Within r2SCAN+rVV10, a Br dopant on a Se site (BrSe) in cristobalite-like germanium diselenide (I-42d) is found to have a Bader charge of the Br atom (defect charge +1) of -0.39 e and a Bader charge of the Br atom (defect charge -1) of -0.44 e.